| crystal | case | functional | remark | initial-state Ga 1s core-level binding energy shift relative to the Ga average in the defect-free film [eV] | defect-induced initial-state shift in the Ga 1s binding energy of the same atom [eV] |
|---|---|---|---|---|---|
| low-density amorphous InGaZnO4 (4.75 g/cm³) | Ga atom (bonded to 4 O; 3.09 Å from the defect) at interstitial H (charge -1; as a hydroxyl; nearest metals Ga at 2.3 Å, Zn at 2.4 Å, In at 2.6 Å, Zn at 2.9 Å and In at 3.0 Å) | r²SCAN | not checked against measurements; a learned potential made the glass; metals trap two of the electrons, and in HSE06 such forms are almost never as stable as charge +1; without the cell's charged background, about 0.2 eV higher per unit of positive charge; with the core hole its sign may differ | 0.21 | -0.12 |